First-principles data

| Formula | Case | Theory | Remark | Result |
|---|---|---|---|---|
| molecular O2 at an interstitial site in a-In-Ga-O (In:Ga atomic ratio 1:2) | vs. gas-phase O2, Fermi level set to the CB edge, site by a void, relaxed structure for q = 0: triplet O2, zero metal coordination on each O | r²SCAN | a learned potential made the glass; not checked against measurements, and a related check on crystals missed; without dispersion; one site in one model; includes a lasting rearrangement of the glass | formation energy in charge state -1 0.43 eV; formation energy in charge state -2 0.13 eV |
| Cl_O in amorphous Ga-Zn oxide (Ga:Zn = 2:1) | O position with first-shell Ga at 1.87, 1.90, 1.94 Å in the undefected host, E_F at the CB minimum, (1/2)Cl2 and (1/2)O2 as energy references | r²SCAN | a learned potential made the glass; not checked against measurements; one site in one model | formation energy in charge state +1 2.65 eV; formation energy in charge state -1 3.41 eV |
| Ti(cyclo[CCHCHCHCHCH])(C6H6) adsorbed on Al-terminated Al3Ti(110) | - | RPBE//rev-vdW-DF2 | the same calculation in rev-vdW-DF2 missed its lab check | energy of formation from Ti(s), CH4(g) and H2(g) 14.66 eV |
| H adatom on Mo(110) precovered with 6.2 O atoms per nm² | simulation cell of 1.12 nm² in the surface plane | RPBE//rev-vdW-DF2 | the same calculation in rev-vdW-DF2 missed its lab check on clean surfaces | formation energy with H2(g) as the reference state -0.36 eV; ΔE_ads relative to the clean surface (positive = weaker adsorption) 0.22 eV |
| AlH(CH3)2Cl adsorbed at the Al-terminated γ-TiAl(110) surface | - | r2SCAN+rVV10//rev-vdW-DF2 | the same calculation in rev-vdW-DF2 missed its lab check; a bond is so stretched that an adsorbate may be little more than its pieces; some starts fell apart, so it may be short-lived; the slab's lower magnetic state isn't used | formation energy ΔE_f with respect to solid aluminum and gaseous CH4, HCl and H2 -1.44 eV |
| BOC(CH3)(CHC(CH3)(O)) adsorbed on Ir(211) | - | optB88-vdW//rev-vdW-DF2 | the same calculation in rev-vdW-DF2 missed its lab check | formation energy ΔE_f with respect to gaseous BH3, H2O, CH4 and H2 0.91 eV |
| O interstitial in amorphous In-Ga-Zn-O (In:Ga:Zn = 2:1:2) | at a site where it rests at charge 0 as a peroxide ion, with O bonded to Ga at 2.12 Å, In at 2.23 Å, and O bonded to Ga at 1.94 Å, Zn at 1.97 Å, Fermi level at the conduction band minimum, against ½O2 | HSE06 | a learned potential made the glass; not checked against measurements, and a related check on crystals missed; one site in one model | formation energy in charge state 0 1.05 eV; formation energy in charge state -2 -0.30 eV |
| F_i in a-InGaZnO4 (quench rate 270 K/ps) | fluoride site at q = -1, bond lengths F–Zn 2.02 and 2.16 Å, F–In 2.22 Å, E_F at the CBM, relative to ½F2 | HSE06 | a learned potential made the glass; not checked against measurements; one site in one model | formation energy in charge state -1 -3.05 eV |
| SiH3SiH2 adsorbed on Si-terminated Mo3Si(110) | - | rev-vdW-DF2 | this method missed its lab check; an adsorbate has partly split | formation energy with SiH4(g) and H2(g) as reference states -1.93 eV |
| adsorbed CH2C(CH)CH on silicon-terminated MoSi2(10-11) (hexagonal polymorph) | - | r2SCAN+rVV10//rev-vdW-DF2 | the same calculation in rev-vdW-DF2 missed its lab check | formation energy with CH4(g) and H2(g) as reference states 3.80 eV |
| SiH3 adsorbed on Rh(211) | - | r2SCAN+rVV10//rev-vdW-DF2 | the same calculation in rev-vdW-DF2 missed its lab check; a bond is so stretched that an adsorbate may be little more than its pieces; some starts fell apart, so it may be short-lived; the slab's lower magnetic state isn't used | formation energy with SiH4(g) and H2(g) as reference states -2.86 eV |
| adsorbed Ru(C2H4)Cl3 on Ru(0001) | - | RPBE//rev-vdW-DF2 | the same calculation in rev-vdW-DF2 missed its lab check; some starts fell apart, so it may be short-lived | formation energy ΔE_f with respect to solid ruthenium and gaseous CH4, HCl and H2 0.59 eV |